Crystal & System & Method & Remark & BE(C 1s) relative to E_vac of the surface prior to adsorption (single-line experimental calibration) [eV] \\
\hline
hydroxylated m-HfO2(-111) with terminal and bridging OH coverages of 2.3 and 2.3 nm⁻² & C atom (in C2H6ClSi; bonded to 3 H and Si; one of 2 alike) of reacted SiMe2Cl2 (split into C2H6ClSi (on Hf and O) and Cl (on Hf)), adsorption density 0.76 nm⁻² & PBEsol ΔSCF on r2SCAN+rVV10 geometries & its lab check passed, but had no case like this; other products may be lower & 289.23 \\
α-cristobalite SiO2(101) with 2.4 OSiMe3 and 2.4 OH per nm² & C atom (in a molecule with no bond to the surface; bonded to 3 H and N; one of 6 alike) of intact adsorbed SiH(NMe2)3, coverage 0.61 per nm² & HSE06 ΔSCF on r2SCAN+rVV10 geometries & its lab check passed, but had no case like this; one of several forms of this termination & 290.34 \\